DFT results

* OsGe2 (C2/m, No. 12), (10-1)-oriented surface: r2SCAN+rVV10 work function 4.75 eV
* HfO2: monoclinic HfO2 with 1 Al added, and 1 Hf and 2 O removed, in charge state +1, structure 7a45cc: our DFT code (PBEsol) energy from the start -0.24 eV
* NiSb2 (Pnnm), (010) surface, no spin: r²SCAN surface energy 0.85 J/m²
* Ga4NiPa2Te2 (I4/mmm, No. 139): r²SCAN volume 21.7 Å³ per atom
* 2H-MoS2 (P63/mmc): r²SCAN electronic permittivity by r2SCAN 11.64 [experiment: electronic permittivity 15.2 (2H, in the basal plane, infrared reflectivity)]
* CuSrPS4 (Ama2, No. 40): r²SCAN volume 22.3 Å³ per atom
* GaN: GaN with 1 C, 1 Mg and 1 H added, and 1 Ga and 2 N removed, structure ab5ad5: r²SCAN energy from the start -1.89 eV
* AlGaPd2 (P2_1, No. 4): r²SCAN volume 14.5 Å³ per atom
* CuReZrHf (F-43m, No. 216), (110)-oriented surface: r2SCAN+rVV10 surface energy 2.32 J/m²
* PaON (P4/nmm, No. 129), (102)-oriented surface: r²SCAN ionization potential 5.65 eV
* CoPrAs2 (P2_1/m, No. 11): r²SCAN volume 19.7 Å³ per atom
* InAs at −2% strain: VASP (HSE06, coarse mesh) radiative coefficient B 0.796 10⁻¹⁰ cm³/s, log10 of the direct hole Auger coefficient Cp -27.60 cm⁶/s, height of the lowest X or L valley 1.08 eV
* ⅓ Br + ⅓ CCH + ⅓ CH3 on Si(111) at −2% strain: PBEsol grafting energy -0.186 eV per site
* C-doped Al22Ga9In5N36: VASP (PBE+U) level above the valence edge 1.260 eV, log10 of the hole capture coefficient -11.8 cm³/s, DLTS peak temperature 744 K, radiative electron capture coefficient 0.241 10⁻¹³ cm³/s
* TiP2 (C2/m, No. 12): r²SCAN net magnetic moment 0.00 μB per atom
* Th3N4 (R-3m), (01-18) surface: r2SCAN+rVV10 (remark: may be polar) surface energy 1.50 J/m²